{"compound": "vacancy-compensated Gd-doped Hf0.5Zr0.5O2 (monoclinic, P21/c) with 6.25% Gd on cation sites and 1.56% vacancies on O sites", "system": "coherent with the (001) plane of the polar phase at 0% biaxial strain, in its own most stable orientation, one SQS supercell (Hf15Zr15Gd2O63)", "method": "DFT (PBEsol)", "remark": "not checked against measurements", "energy relative to the polar Pca21 film [meV per formula unit]": -34.3}